amorphous-phase InGaZnO4, Zn atom (bonded to 6 O at 1.99 to 2.27 Å), sample 2, generated by quenching, no defect introduced; r²SCAN (remark: such values missed their lab check; a learned potential made the glass; the sign means little, as η is near 1); ⁶⁷Zn C_Q: 3.0 MHz; electric field gradient asymmetry parameter: 0.93